Computed values

crystal; symmetry; system; functional; result
In6Al6SbAs11; P1; -; r2SCAN+rVV10; "shear modulus 35 GPa; Young's modulus 90 GPa"
Mg2Cr8Pd9Pt4Ag; P4/mmm; -; r²SCAN; magnetic moment 0.00 μB/atom
HgBe4Te5; I-4m2; -; HSE06; computed band gap 1.91 eV
HfTiNbSnB5; P-6m2; -; r²SCAN; volume 11.2 Å³/atom
Zn15GeS16; I-43m; neutral Zn monovacancy; r²SCAN; change of the net moment by a vacancy 0.00 μB
TiV2O7; Pa-3; -; r²SCAN; bulk modulus 68 GPa
Sm6Ge2RuS14; P3; -; r²SCAN; bulk modulus 70 GPa
Pt3Ga2Si4; Imm2; -; r²SCAN; "shear modulus 32 GPa; Young's modulus 91 GPa"